Computed values

Within DFT (LDA), rhombohedral sodium cyanide (R3m) is found to have a mean electron mass of 1.10 electron masses. Within HSE03, PtMn (P4/mmm) is found to have a net moment of 0.00 μB per atom. tetragonal Ag-Cu-Zn compound AgCu3Zn4 (P4/mmm) (+1.5% [001] uniaxial strain) was studied in DFT (LDA), where its volume equals 12.5 Å³ per atom. Within MVS, orthorhombic Ta-Mo-Mn compound TaMoMn (Imma) is found to have a density of states within about 0.2 eV of the Fermi level of 0.705 states/eV per atom, a spin polarisation near the Fermi level of 45.64 % and a largest spin moment on one atom of 2.614 μB. Within DFT (PBEsol), tetragonal RbCo2Se2 (rubidium cobalt selenide) (I4/mmm) is found to have a calculated band gap of 0.00 eV. tetragonal In-Mn-Rh compound InMn2Rh3 (P4/mmm) (+1.6% [001] uniaxial strain) was studied in DFT (PBEsol), where its volume equals 14.4 Å³ per atom. Within WC, hexagonal Mg4CuPdGe2 (magnesium copper palladium germanide) (P-6m2) (-1% [1-100] uniaxial strain) is found to have a density of states within about 0.2 eV of the Fermi level of 0.344 states/eV per atom. monoclinic ScBi3Ru2O9 (scandium bismuth ruthenium oxide) (C2/m) (pressure: 10 GPa) was studied in PBEsol+DMFT, where its largest lasting moment of a d shell in the paramagnet equals 0.615 μB, its largest instantaneous moment of a d shell equals 1.408 μB and its mass enhancement of the quasiparticles equals 2.027. trigonal Au-Ag-Bi compound Au5Ag4Bi (P3m1) was studied in hybrid DFT (HSE06), where its energy of formation equals 0.12 eV per atom. Within DFT (r2SCAN), cubic Cr-Fe-Rh compound CrFe4Rh (F-43m) (remark: doubtful) is found to have a lowest optical phonon at the zone centre (negative if imaginary) of 134.2 cm⁻¹. cubic Cr-Al compound CrAl (Fd-3m) (under biaxial strain of +3% in the (110) plane, other dimensions fixed) was studied in DFT (r2SCAN), where its calculated band gap equals 0.23 eV. monoclinic Zr-Au-Cd compound Zr2Au4Cd3 (C2/m) was studied in PET-MAD-S 1.6 (machine-learned potential) (remark: without LO-TO splitting), where its top optical phonon equals 159 cm⁻¹. Within PET-MAD-S 1.6 (machine-learned potential), Al3VO7 (R3m) (remark: without LO-TO splitting) is found to have a top optical phonon of 1051 cm⁻¹. rhombohedral La2PbI2 (lanthanum lead iodide) (R-3m) ((001) in-plane biaxial strain of +0.5%) was studied in vdW-DF3-opt1, where its volume equals 39.6 Å³ per atom. As measured, AuBr3 (P21/c) has a formation enthalpy of -54 kJ/mol (298 K). monoclinic gold(III) bromide (P2_1/c) was studied in MACE-MPA-0 (machine-learned potential) (remark: doubtful: it includes the strain energy of another functional's geometry), where its energy of formation equals -0.31 eV per atom. tetragonal Hf-Fe-Pd compound HfFe2Pd9 (P4/mmm) ((110) in-plane biaxial strain of +2%) was studied in HSE12s, where its density of states within about 0.4 eV of the Fermi level equals 0.298 states/eV per atom, its spin polarisation near the Fermi level equals -18.39 % and its largest spin moment on one atom equals 4.092 μB. Within PET-MAD-S 1.6 (machine-learned potential), monoclinic CdAg2SiSTe3 (Cm) (remark: without LO-TO splitting) is found to have a top optical phonon of 443 cm⁻¹. hexagonal HfZrN2 (hafnium zirconium nitride) (P-6m2) (initial space group P3m1) was studied in DFT (PBEsol) (remark: doubtful), where its mean Fermi velocity equals 4.799 10⁵ m/s. alpha-cristobalite GeO2 (P41212) was studied in DFT (LDA), where its hole mass (harmonic mean over directions) equals 2.670 m_e. rhombohedral perovskite AlBiO3 was studied in vdW-DF2, where its calculated band gap equals 3.11 eV. tetragonal Nb-Pt compound NbPt3 (I4/mmm) (under biaxial strain of +2.4% in the (001) plane, other dimensions fixed) was studied in DFT (LDA), where its mean Fermi velocity equals 4.284 10⁵ m/s. trigonal ZrTi2Se2Te4 (P3m1) ((0001) in-plane biaxial strain of +0.8%) was studied in r2SCAN+rVV10, where its density of states within about 0.2 eV of the Fermi level equals 0.510 states/eV per atom, its energy relative to the unstrained cell equals 1.231 meV/atom and its mean in-plane stress, positive in tension equals 0.891 GPa. monoclinic PdRb2SSe (Cm) was studied in HLE17, where its calculated band gap equals 1.30 eV. tetragonal TaIrGe (tantalum iridium germanide) (P-42m) was studied in DFT (PBEsol), where its longitudinal speed of sound in a polycrystal equals 4.648 km/s, its transverse speed of sound in a polycrystal equals 2.307 km/s and its elastic Debye temperature equals 293.9 K. monoclinic selenium dioxide (C2/c) was studied in r2SCAN+D3(BJ), where its calculated smallest direct gap equals 3.765 eV. monoclinic ZnHg5S4TeSe (Pm) was studied in DFT (PBEsol), where its volume equals 26.3 Å³ per atom. Within hybrid DFT (HSE06), trigonal VSn2Al3Ca3O14 (P321) is found to have a calculated smallest direct gap of 3.227 eV and a median energy of the optical transitions of 9.488 eV. Within DFT (r2SCAN), tetragonal PdCo2GeSi2 (P4/mmm) (pressure: 6 GPa) is found to have a volume of 11.8 Å³ per atom. Rh7Zn (Fm-3m) was studied in hybrid DFT (HSE06), where its energy of formation equals -0.14 eV per atom. Within r2SCAN+SOC, Ir4SiGe (Pmn21) (+5.4% shear strain between [100] and [001]) is found to have a density of states within about 0.4 eV of the Fermi level of 0.491 states/eV per atom. Within LDA+U, tetragonal Cs3CrO8 (cesium chromium oxide) (I-42m) is found to have a largest spin moment on one atom of 1.230 μB. Within MGGAC, FeMnO3 (P21/m) is found to have a net moment of 1.40 μB per atom.